Calculated properties

r2SCAN meta-GGA run on CsPrC2O6 (space group P-1) finished: density of states effective mass for electrons = 2.0 m_e, conduction band effective density of states N_c at room temperature = 7e+19 cm⁻³, energy separation between the two lowest conduction bands = 0.17 eV, hole mass = 20 m_e, density-of-states mass m_d* for holes = 12 m_e, effective density of states in the valence band at room temperature = 1e+21 cm⁻³
r2SCAN meta-GGA run on Ag2SrGeSe2S2 (space group C2) finished: density of states effective mass for electrons = 0.28 m_e, conduction band effective density of states N_c at room temperature = 3.6e+18 cm⁻³, energy separation between the two lowest conduction bands = 1.48 eV, hole mass = 0.42 m_e, density-of-states mass m_d* for holes = 0.45 m_e, effective density of states in the valence band at room temperature = 7.5e+18 cm⁻³
r2SCAN+rVV10 run on Na4Ra3P4 (space group Immm) finished: density of states effective mass for electrons = 1.3 m_e, conduction band effective density of states N_c at room temperature = 3.8e+19 cm⁻³, energy separation between the two lowest conduction bands = 1.01 eV, hole mass = 0.72 m_e, density-of-states mass m_d* for holes = 1.2 m_e, effective density of states in the valence band at room temperature = 3.1e+19 cm⁻³
r2SCAN meta-GGA run on calcite-type gallium borate finished: density of states effective mass for electrons = 0.66 m_e, conduction band effective density of states N_c at room temperature = 1.3e+19 cm⁻³, energy separation between the two lowest conduction bands = 2.19 eV, hole mass = 2.4 m_e, density-of-states mass m_d* for holes = 10 m_e, effective density of states in the valence band at room temperature = 7.9e+20 cm⁻³
r2SCAN+U run on MgCr3(SO4)6 (space group R3) finished: density of states effective mass for electrons = 4.6 m_e, conduction band effective density of states N_c at room temperature = 2.4e+20 cm⁻³, gap to the next-higher conduction band in the same spin channel = 2.73 eV, energy separation to the opposite-spin conduction band minimum = 2.48 eV, hole mass = 12 m_e, density-of-states mass m_d* for holes = 8.0 m_e
r2SCAN+U run on Sn4Mn3CaO12 (space group Im-3) finished: density of states effective mass for electrons = 0.30 m_e, conduction band effective density of states N_c at room temperature = 4.1e+18 cm⁻³, gap to the next-higher conduction band in the same spin channel = 2.71 eV, hole mass = 13 m_e, density-of-states mass m_d* for holes = 19 m_e, effective density of states in the valence band at room temperature = 2.1e+21 cm⁻³
r2SCAN+rVV10 run on HfIn2F6 (space group P-3m1) finished: density of states effective mass for electrons = 1.1 m_e, conduction band effective density of states N_c at room temperature = 2.8e+19 cm⁻³, energy separation between the two lowest conduction bands = 2.42 eV, hole mass = 0.32 m_e, density-of-states mass m_d* for holes = 0.58 m_e, effective density of states in the valence band at room temperature = 1.1e+19 cm⁻³
r2SCAN meta-GGA run on trippkeite (copper(II) metaarsenite) finished: density of states effective mass for electrons = 9.9 m_e, conduction band effective density of states N_c at room temperature = 7.8e+20 cm⁻³, gap to the next-higher conduction band in the same spin channel = 0.00 eV, energy separation to the opposite-spin conduction band minimum = 1.58 eV, hole mass = 3.0 m_e, density-of-states mass m_d* for holes = 8.4 m_e
r2SCAN+rVV10 run on CuBr2·4H2O (space group P2_1/c) finished: density of states effective mass for electrons = 18 m_e, conduction band effective density of states N_c at room temperature = 2e+21 cm⁻³, gap to the next-higher conduction band in the same spin channel = 0.00 eV, hole mass = 3.2 m_e, density-of-states mass m_d* for holes = 5.6 m_e, effective density of states in the valence band at room temperature = 3.3e+20 cm⁻³
r2SCAN meta-GGA run on NpBa2O5 (space group C2/c) finished: density of states effective mass for electrons = 7.8 m_e, conduction band effective density of states N_c at room temperature = 5.4e+20 cm⁻³, gap to the next-higher conduction band in the same spin channel = 0.05 eV, density-of-states mass m_d* for holes = 36 m_e, effective density of states in the valence band at room temperature = 5.5e+21 cm⁻³, VB1–VB2 splitting in the spin channel of the VBM = 0.71 eV
r2SCAN+rVV10 run on AlInHgTe2Se2 (space group P1) finished: density of states effective mass for electrons = 0.15 m_e, conduction band effective density of states N_c at room temperature = 1.5e+18 cm⁻³, energy separation between the two lowest conduction bands = 0.68 eV, hole mass = 0.41 m_e, density-of-states mass m_d* for holes = 0.84 m_e, effective density of states in the valence band at room temperature = 1.9e+19 cm⁻³
r2SCAN+rVV10 run on vacancy-ordered double perovskite potassium hexabromoplatinate(IV) finished: density of states effective mass for electrons = 0.91 m_e, conduction band effective density of states N_c at room temperature = 2.2e+19 cm⁻³, energy separation between the two lowest conduction bands = 1.18 eV, hole mass = 1.3 m_e, density-of-states mass m_d* for holes = 5.5 m_e, effective density of states in the valence band at room temperature = 3.2e+20 cm⁻³
r2SCAN meta-GGA run on PuBaLiO5 (space group C2/c) finished: density of states effective mass for electrons = 7.9 m_e, conduction band effective density of states N_c at room temperature = 5.5e+20 cm⁻³, gap to the next-higher conduction band in the same spin channel = 0.02 eV, hole mass = 2.4 m_e, density-of-states mass m_d* for holes = 2.9 m_e, effective density of states in the valence band at room temperature = 1.3e+20 cm⁻³
r2SCAN meta-GGA run on orthorhombic TiGd2O5 finished: density of states effective mass for electrons = 4.6 m_e, conduction band effective density of states N_c at room temperature = 2.5e+20 cm⁻³, gap to the next-higher conduction band in the same spin channel = 0.01 eV, hole mass = 2.7 m_e, density-of-states mass m_d* for holes = 5.9 m_e, effective density of states in the valence band at room temperature = 3.6e+20 cm⁻³
r2SCAN meta-GGA run on SnPbO4 (space group Cmmm) finished: density of states effective mass for electrons = 0.14 m_e, conduction band effective density of states N_c at room temperature = 1.3e+18 cm⁻³, hole mass = 1.8 m_e, density-of-states mass m_d* for holes = 1.7 m_e, effective density of states in the valence band at room temperature = 5.5e+19 cm⁻³, ΔE(VB1–VB2) = 0.47 eV
r2SCAN+rVV10 run on Rb2Pd3Se4 (space group Fddd) finished: density of states effective mass for electrons = 2.8 m_e, conduction band effective density of states N_c at room temperature = 1.2e+20 cm⁻³, energy separation between the two lowest conduction bands = 0.22 eV, hole mass = 1.9 m_e, density-of-states mass m_d* for holes = 3.4 m_e, effective density of states in the valence band at room temperature = 1.5e+20 cm⁻³
r2SCAN meta-GGA run on SrCa2H6 (space group Immm) finished: density of states effective mass for electrons = 1.2 m_e, conduction band effective density of states N_c at room temperature = 3.5e+19 cm⁻³, energy separation between the two lowest conduction bands = 0.84 eV, hole mass = 0.33 m_e, density-of-states mass m_d* for holes = 0.32 m_e, effective density of states in the valence band at room temperature = 4.6e+18 cm⁻³
r2SCAN meta-GGA run on Cs4B9S9 (space group P-1) finished: density of states effective mass for electrons = 2.2 m_e, conduction band effective density of states N_c at room temperature = 7.9e+19 cm⁻³, energy separation between the two lowest conduction bands = 0.07 eV, hole mass = 11 m_e, density-of-states mass m_d* for holes = 11 m_e, effective density of states in the valence band at room temperature = 9.3e+20 cm⁻³
r2SCAN+rVV10 run on U3LaRb4Te8 (space group R-3m) finished: density of states effective mass for electrons = 0.54 m_e, conduction band effective density of states N_c at room temperature = 1e+19 cm⁻³, gap to the next-higher conduction band in the same spin channel = 0.00 eV, energy separation to the opposite-spin conduction band minimum = 0.33 eV, hole mass = 1.0 m_e, density-of-states mass m_d* for holes = 0.97 m_e
r2SCAN+rVV10 run on C10H6Ag2N10O6 (space group C2/c) finished: density of states effective mass for electrons = 9.8 m_e, conduction band effective density of states N_c at room temperature = 7.7e+20 cm⁻³, energy separation between the two lowest conduction bands = 0.00 eV, hole mass = 6.9 m_e, density-of-states mass m_d* for holes = 6.1 m_e, effective density of states in the valence band at room temperature = 3.8e+20 cm⁻³
r2SCAN+rVV10 run on K5TlBr6 (space group C2/m) finished: density of states effective mass for electrons = 1.0 m_e, conduction band effective density of states N_c at room temperature = 2.7e+19 cm⁻³, energy separation between the two lowest conduction bands = 0.48 eV, hole mass = 5.4 m_e, density-of-states mass m_d* for holes = 6.0 m_e, effective density of states in the valence band at room temperature = 3.7e+20 cm⁻³
r2SCAN+rVV10 run on ScAgLi2Br6 (space group R3) finished: density of states effective mass for electrons = 4.4 m_e, conduction band effective density of states N_c at room temperature = 2.3e+20 cm⁻³, energy separation between the two lowest conduction bands = 0.13 eV, hole mass = 2.8 m_e, density-of-states mass m_d* for holes = 5.0 m_e, effective density of states in the valence band at room temperature = 2.8e+20 cm⁻³
r2SCAN+U run on MnBi2TlO6 (space group P1) finished: density of states effective mass for electrons = 2.6 m_e, conduction band effective density of states N_c at room temperature = 1.1e+20 cm⁻³, gap to the next-higher conduction band in the same spin channel = 1.06 eV, hole mass = 6.2 m_e, density-of-states mass m_d* for holes = 7.9 m_e, effective density of states in the valence band at room temperature = 5.6e+20 cm⁻³
r2SCAN meta-GGA run on Cd2GeO4 (cadmium orthogermanate) (space group Fddd) finished: density of states effective mass for electrons = 0.24 m_e, conduction band effective density of states N_c at room temperature = 3e+18 cm⁻³, energy separation between the two lowest conduction bands = 4.30 eV, hole mass = 3.2 m_e, density-of-states mass m_d* for holes = 8.5 m_e, effective density of states in the valence band at room temperature = 6.2e+20 cm⁻³